Computed values

At the LDA level, Al4PAs3 [R3m] (remark: doubtful: it includes the strain energy of another functional's geometry) shows a formation energy per atom of -0.50 eV atom⁻¹.
At the PBEsol level, 2H-WSSe (remark: doubtful: it includes the strain energy of another functional's geometry) shows a formation energy per atom of -0.76 eV atom⁻¹.